DFT results

We ran PET-OMAD-S (machine-learned potential) on ordered MgS0.25Se0.75 in Amm2 (+2.4% isotropic strain within the (001) plane) and found that its energy relative to the unstrained cell is 3.037 meV/atom and its mean in-plane stress, positive in tension is 0.819 GPa.